Simulation summary

| Formula | Symmetry | System | Theory | Remark | Fermi contact hyperfine parameter a of ¹¹⁵In [MHz] | Anisotropic ¹¹⁵In hyperfine interaction constant b (A∥ = a + 2b) [MHz] |
|---|---|---|---|---|---|---|
| bixbyite In2O3 | Ia-3 | interstitial N, charge 0, spin 1/2, about C1 symmetry, nucleus: In with 6 O at 2.07 to 2.30 Å, 2.99 Å from the atom with the most spin | PBEsol on HSE06 geometries | the isotropic part lacks core polarization | -52.3 | 0.90 |